DFT results

compound  system  theory  remark  result
the reaction CH3N* → CH2N* + H* on Al-terminated D023-ZrAl3(110)  -  optB88-vdW//rev-vdW-DF2  the same calculation in rev-vdW-DF2 missed its lab check  activation barrier from the adsorbed reactant 1.10 eV
reaction Si2H6* → 2 SiH3* on Co/Si-terminated CoSi(100) precovered with 1.9 (Cp) per nm²  in-plane cell area 1.56 nm²  RPBE//rev-vdW-DF2  it may split as it lands  activation barrier from the adsorbed reactant 0.67 eV
the reaction cyclo[CH(SiI2)CHCHCHCH]* → cyclo[CH(SiI)CHCHCHCH]* + I* on Ni/Si-terminated NiSi(010) (axes b < a < c)  -  optB88-vdW//rev-vdW-DF2  the same calculation in rev-vdW-DF2 missed its lab check; a bond is so stretched that an adsorbate may be little more than its pieces  activation barrier from the adsorbed reactant 0.08 eV
reaction Mo(C6H6)2* → Mo(cyclo[CCHCHCHCHCH])(C6H6)* + H* on Si-terminated tetragonal MoSi2(112) precovered with 1.2 C6H6 per nm²  in-plane cell area 1.65 nm²  r²SCAN+rVV10//rev-vdW-DF2  the same calculation in rev-vdW-DF2 missed its lab check on clean surfaces' barriers; an adsorbed state may be short-lived  activation barrier from the adsorbed reactant 1.14 eV
loss of one H atom from adsorbed CH2C to the Si/Ti-terminated Ti5Si3(0001) surface, leaving CHC* and H*  -  rev-vdW-DF2  this method missed its lab check; the program warned about an electronic state; an adsorbed atom has sunk below the surface  activation barrier from the adsorbed reactant 0.53 eV
the reaction Rh(C2H4)2(acac)* → Rh(C2H4)2* + acac* on Rh(111) precovered with 5.7 NH per nm²  1.57 nm² cell, acac: acetylacetonate  rev-vdW-DF2  this method missed its lab check on clean surfaces' barriers; the barrier may be far too high, as the path may not begin at the reactant's lowest pose  activation barrier from the adsorbed reactant 0.98 eV
the reaction WH2Cp2* → WH2(Cp)* + (Cp)* on W(110)  -  rev-vdW-DF2  this method missed its lab check; an adsorbate's ring lies on the surface, and has nearly left its metal; the barrier may be too low, as DFT didn't follow the whole path; the barrier may be far too high, as the path may not begin at the reactant's lowest pose; it probably has a faster way to split  activation barrier from the adsorbed reactant 0.46 eV
step SiI3OCH(CH3)2* → CH3CH(CH3)O* + SiI3* on the (131) surface of C54-TiSi2 (a < b < c) with Si/Ti termination  -  optB88-vdW//rev-vdW-DF2  the same calculation in rev-vdW-DF2 missed its lab check; an adsorbate has partly split; it probably has a faster way to split  activation barrier from the adsorbed reactant 0.50 eV
*AlH2I → *AlH2 + *I on Ni2Al3(10-11) (Al-terminated)  -  optB88-vdW//rev-vdW-DF2  the same calculation in rev-vdW-DF2 missed its lab check  activation barrier from the adsorbed reactant 0.24 eV; energy of the transition state relative to the gas-phase reactant -2.31 eV
dissociation of adsorbed Ru(acac)3 into adsorbed Ru(CH3C(O)CHC(CH2)O)(acac)2 and adsorbed H on Ru(10-11)  acac: acetylacetonate  r²SCAN+rVV10//rev-vdW-DF2  the same calculation in rev-vdW-DF2 missed its lab check; close to its periodic image, so may depend on the cell's size  activation barrier from the adsorbed reactant 0.09 eV
the reaction SiH3Cl* → SiH3* + Cl* on Si-terminated PtSi(011) (axes b < a < c) precovered with 6.3 Cl per nm²  1.58 nm² cell  r²SCAN+rVV10//rev-vdW-DF2  the same calculation in rev-vdW-DF2 missed its lab check on clean surfaces' barriers; the surface itself rearranges  activation barrier from the adsorbed reactant 1.97 eV; energy of the transition state relative to the gas-phase reactant 1.69 eV; energy of the transition state less that on the clean surface, both relative to the gas 1.62 eV
the reaction cyclo[C(CH2)CCCHCH(O)]* → cyclo[C(CH)CCCHCH(O)]* + H* on Ir(100)  -  rev-vdW-DF2  this method missed its lab check  activation barrier from the adsorbed reactant 0.88 eV